With r²SCAN, we obtain for RhPdBi2 (P-3m1) an average volume per atom of 21.9 Å³/atom.
Calculations on orthorhombic Sc2MnC3 (Pbam, orthorhombic) with r²SCAN yield an E_f of -0.47 eV per atom.
Calculations on cubic Cr3B7O13F (F-43c, cubic) with HSE yield a theoretical Eg^dir of 4.83 eV.
Calculations on tetragonal Ba2NiZn3Ge4 (P-4m2, tetragonal) with r²SCAN yield a number of electrons in occupied 4s states per Ge atom of 1.7, an occupied Ge 4s band center relative to the Fermi level of -8.28 eV, a number of electrons in occupied 4p states per Ge atom of 3.6 and an occupied Ge 4p band center relative to the Fermi level of -2.57 eV.
Calculations on tetragonal Cd2SiS4 (I-42m, tetragonal) with r²SCAN+rVV10 yield an energy above hull (E_hull) of 7 meV atom⁻¹, an atomisation energy per atom of 3.61 eV per atom and a theoretical density of 3.73 g cm⁻³.
With r²SCAN, we obtain for orthorhombic Mo3CrB4 (Imm2, orthorhombic) a bulk modulus B0 of 293 GPa.
With r²SCAN, we obtain for tetragonal YAgAuSi2 (I-4m2, tetragonal) a bare intraband plasma frequency ħω_p of 4.60 eV, a smallest principal Drude plasma energy ħω_p of 4.37 eV, a ħω of the lowest plasmon of 15.03 eV, a solar absorptance of an opaque sample of 46 %, a visible transmittance T_vis at a film thickness of 10 nm of 30 % and a hyperbolic bandwidth of 0.00 eV.
With r²SCAN, we obtain for trigonal MgSnTeO6 (P321, trigonal) a rate of change of the band gap with pressure of 47.2 meV/GPa, a theoretical slope of Eg versus the natural logarithm of volume of -6.91 eV, a theoretical change in the smallest direct energy gap per unit volumetric strain of -6.86 eV and a bulk modulus B of 146 GPa.